Calculated properties

CH3CH2CH2C* → CH3CH2CHC* + H* on Ir(211)
functional: RPBE//rev-vdW-DF2
activation energy from the adsorbed reactant: 0.54 eV

fluorine transfer from adsorbed SiF3CH3 to the Si-terminated (10-11) surface of hexagonal MoSi2 to form adsorbed SiF2CH3
functional: RPBE//rev-vdW-DF2
activation energy from the adsorbed reactant: 1.43 eV
apparent activation energy relative to the gas-phase reactant: 1.52 eV